DFT results

Ca2LaFeO6 in R-3, -2.4% biaxial strain parallel to (0001) by PBE+U -> largest spin moment on one atom 3.097 μB
AlB3N4 in P-6m2, 1 GPa by GFN1-xTB (tight binding) -> computed band gap 0.00 eV
NiSiAs in F-43m by GGA-PBEsol -> density of states within about 0.2 eV of the Fermi level 0.587 states/eV per atom, mean Fermi velocity 5.758 10⁵ m/s
titanium(IV) oxide-B by GGA-PBEsol -> computed band gap 2.80 eV; vs measured: band gap 3.15 eV (bronze, TiO2(B))
Ru5NiGe3Si3 in Imm2, uniaxial [010] strain of +2.4% by PET-OMAD-S (machine-learned potential) -> volume 12.9 Å³/atom
Ga4As3Sb in R3m, (0001) plane strained biaxially by -2.4%, remaining dimensions unchanged by r²SCAN -> energy relative to the unstrained cell 15.77 meV/atom, mean in-plane stress, positive in tension -4.470 GPa
Hf4GaAlC2 in P-6m2 by SevenNet-0 (machine-learned potential) (remark: without LO-TO splitting) -> top optical phonon 533 cm-1
CsAu3O2 in P-3m1, -2.25% biaxial strain parallel to (10-10) by GW (G₀W₀@PBE) -> computed band gap 3.26 eV
cubic perovskite strontium ferrate(IV) by vdW-DF-C09 -> volume 10.9 Å³/atom
orthorhombic tridymite (silicon(IV) oxide) in C2221, uniaxial [100] strain of +2.4% by HSE06@PBE -> computed band gap 7.23 eV; vs measured: unstrained SiO2 (phase not stated): band gap 9.0 eV (indirect)
Li2CoMn3O8 in R3m by PBE+U -> largest spin moment on one atom 2.848 μB
wurtzite cadmium(II) selenide in P63mc, -2.4% biaxial strain parallel to (0001) by PBE+D3(BJ) -> mean electron mass 0.06 m_e; vs measured: unstrained CdSe (wurtzite, P63mc): electron mass 0.13 m_e (300 K)
α-titanium in P63/mmc by r²SCAN -> density of states within about 0.2 eV of the Fermi level 0.901 states/eV per atom, mean Fermi velocity 3.162 10⁵ m/s
PbO (plumbous oxide), ultrathin sheet, uniaxial Δa/a_0 = +2% at fixed transverse dimensions, with a the shortest lattice vector by GGA-PBE -> energy relative to the unstrained cell 1.054 meV/atom, uniaxial stress, positive in tension 0.474 N/m
LiMnRhO4 in Imma, [100] axis strained by +2%, remaining dimensions unchanged by r²SCAN -> largest spin moment on one atom 2.931 μB
PbSi2 in P3m1, keeping the SnSi2 lattice by PET-OMat-S (machine-learned potential) -> bulk modulus 67 GPa
MgInTe2I in P2/m by PET-OMAD-S (machine-learned potential) -> energy of formation -0.44 eV/atom
PbSeO3 (lead(II) selenite), ultrathin sheet, ε_biax = +1.5% in plane by PBE0@PBE -> ionization energy 7.20 eV
tetragonal zirconium oxide sulfide in P4/nmm, uniaxial [110] strain of -2% by GGA-PBEsol -> mean transverse strain 0.524 %
Mn3NiAs2O9 in C2 by PBE+U -> net moment 0.00 μB/atom
TiNi3GeSi3 in Pm by MACE-MPA-0 (machine-learned potential) -> bulk modulus 141 GPa
HfTiMoN3 in P3m1 by PET-OMat-S (machine-learned potential) -> energy of formation -1.25 eV/atom
TaC (tantalum(IV) carbide) in P3m1 by DFT-LDA -> density of states within about 0.2 eV of the Fermi level 0.468 states/eV per atom
PtSiCSn in R3m by rev-vdW-DF2 -> energy of formation 0.16 eV/atom